Simulation summary

Calculations on Ba6Sb2AsTe in P21/c with r2SCAN+rVV10 yield a net magnetic moment μ of 0.10 μB/atom.